DFT results

Crystal, System, Method, Remark, Result
the reaction MoO2* → MoO* + O* on Mo(321) precovered with 16.2 Si per nm², 1.11 nm² cell, harmonic transition-state theory on r²SCAN+rVV10//rev-vdW-DF2, "the same calculation in rev-vdW-DF2 missed its lab check on clean surfaces' barriers; the barrier may be far too high, as the path may not begin at the reactant's lowest pose; the saddle has no imaginary mode on a rigid slab", log10 of the backward rate constant in site⁻¹ s⁻¹ at 300 °C and unit coverages -1.2
reaction Ti(C6H6)2* → Ti(C6H6)* + C6H6* on Si-terminated C54-TiSi2(111) precovered with 17.6 Si per nm², 1.82 nm² surface supercell, harmonic transition-state theory on optB88-vdW//rev-vdW-DF2, the same calculation in rev-vdW-DF2 missed its lab check on clean surfaces' barriers; the surface itself rearranges; the layer rearranges into a lower form than its reference; an adsorbed state may be short-lived; the layer is metastable; DFT didn't follow the whole path, log10 of the backward rate constant in site⁻¹ s⁻¹ at 300 °C and unit coverages -7.4
the reaction AlH3I* → AlH2I* + H* on Al/Sc-terminated Al3Sc(111), -, harmonic transition-state theory on RPBE//rev-vdW-DF2, the saddle has no imaginary mode on a rigid slab, log10 of the backward rate constant in site⁻¹ s⁻¹ at 300 °C and unit coverages 7.6
the reaction MoCl* + H* → Mo* + HCl* on Mo/Si-terminated tetragonal MoSi2(110), -, harmonic transition-state theory on RPBE//rev-vdW-DF2, -, log10 of the backward rate constant in site⁻¹ s⁻¹ at 300 °C and unit coverages 11.9
dissociation of adsorbed SiFI3 into adsorbed SiFI2 and an adsorbed I atom on Si-terminated IrSi(011) (axes b < a < c), -, harmonic transition-state theory on RPBE//rev-vdW-DF2, "no saddle, as the path falls straight to the products", log10 of the backward rate constant in site⁻¹ s⁻¹ at 300 °C and unit coverages -3.7; log10 of the reactive uptake coefficient per gas-surface collision at T = 300 °C -8.4
NH3* + O* -> NH2* + OH* on Cu (111), -, harmonic transition-state theory on rev-vdW-DF2, this method missed its lab check on barriers, log10 of the backward rate constant in site⁻¹ s⁻¹ at 300 °C and unit coverages 9.4
surface reaction SiClI2* → SiClI* + I* on the Ni-terminated δ-Ni2Si(100) surface (axes b < a < c), -, harmonic transition-state theory on r²SCAN+rVV10//rev-vdW-DF2, the same calculation in rev-vdW-DF2 missed its lab check on barriers; an adsorbate has partly split; the path may not begin at the reactant's pose; no saddle was found on the path, log10 of the backward rate constant in site⁻¹ s⁻¹ at 300 °C and unit coverages 5.8
the reaction Cu(P(CH3)3)(acac)* → Cu(acac)* + P(CH3)3* on Al-terminated θ-CuAl2(001), acac: acetylacetonate, harmonic transition-state theory on r²SCAN+rVV10//rev-vdW-DF2, "the same calculation in rev-vdW-DF2 missed its lab check on barriers; the surface itself rearranges; the barrier may be far too high, as the path may not begin at the reactant's lowest pose", log10 of the backward rate constant in site⁻¹ s⁻¹ at 300 °C and unit coverages 6.3